Simulation summary

At the DFT-r2SCAN level, intermetallic Ti₄MoCu₃ (P4/mmm) shows a lattice parameter a of 3.134 Å and a lattice parameter c of 12.02 Å.
According to DFT-r2SCAN, SnCo3Ge2 (P6/mmm) has a lattice parameter a of 5.120 Å and a lattice parameter c of 3.780 Å.
At the DFT-r2SCAN level, the thorium iridium germanide ThIr₂Ge₂ (P4/nmm) shows a lattice parameter a of 4.254 Å and a lattice parameter c of 10.14 Å.
According to DFT-r2SCAN, a vanadium substitutional on Co in C15 NbCo₂ (1-in-16 replacement) has a lattice parameter a of 6.702 Å, a mean dopant–neighbour distance over the 6 closest atoms of 2.333 Å and a relative change in mean atomic volume of 1.362 %.
According to DFT-r2SCAN, Cd2Zn2S3Te (P3m1) has a lattice parameter a of 4.092 Å and a lattice parameter c of 27.13 Å.
At the DFT-r2SCAN level, a Rb(Cs) center in cesium indium fluoride Cs₂InF₅ (P4/mmm) (1-in-8 replacement) shows a lattice parameter a of 6.626 Å, a lattice parameter c of 4.240 Å, a mean dopant–neighbour distance over the 10 closest atoms of 3.146 Å and a relative change in mean atomic volume of -1.311 %.
According to DFT-HSE06, Cd₅SSeTe₃ (Cm) has a lattice parameter a of 23.37 Å, a b-axis lattice constant of 4.482 Å, a lattice parameter c of 6.310 Å, a ρ_calc of 5.510 g/cc, an average nearest-neighbor distance of 2.691 Å and a lattice parameter β (conventional cell) of 105.6 degrees.
At the DFT-r2SCAN level, an As(Ge) center (4-fold site) in titanium iridium germanide Ti₂IrGe₂ (C2/m) (1-in-12 replacement) shows a lattice parameter a of 9.628 Å, a b-axis lattice constant of 3.928 Å, a lattice parameter c of 9.442 Å, a mean dopant–neighbour distance over the 4 closest atoms of 2.460 Å and a relative change in mean atomic volume of 0.021 %.